First-principles data

A (100) film of InSnBi (about 9 Å thick) was studied in GAM, where its work function equals 3.80 eV.
A (101) slab of MoCr8 (about 8 Å thick ({310} on the underlying cubic axes), with V for the outermost Cr) was studied in HISS, where its work function equals 3.81 eV.
SrRh2Bi2(100) (P21/m) (9.6 Å film) was studied in DFT (r2SCAN), where its work function equals 3.81 eV.
The (11-20) surface of SrAg2Zn (R3m) (9.1 Å film) was studied in MS-B86bl, where its work function equals 3.26 eV.
Within DFT (PBEsol), the (11-20) surface of Sc4Pd2AuIn (R-3m) (7.1 Å film) is found to have a work function of 3.75 eV.
HfPtSi2(010) (Pmn21) (17.1 Å film) was studied in DFT (LDA), where its work function equals 4.06 eV.
Within DFT (LDA), CdHg2Te3(110) (F222) (4.5 Å film) is found to have a work function of 4.69 eV.
Within r2SCAN+rVV10, RuPt2Ni2Al5(110) (P4mm) (6.4 Å film) is found to have a work function of 4.88 eV.
Within DFT (r2SCAN), a (100) slab of FePt2Ni (about 9 Å thick, with Mn for the outermost Fe) is found to have a work function of 4.77 eV.
Within DFT (PBEsol), Zr2Ir6B(111) (Fm-3m) (13.9 Å film) is found to have a work function of 5.29 eV.
Within DFT (PBEsol), a (100) slab of ZrAgAl (about 11 Å thick) is found to have a work function of 3.89 eV.
Within DFT (r2SCAN), a (110) slab of MgZrNi2 (about 9 Å thick, with In for the outermost Mg) is found to have a work function of 3.98 eV.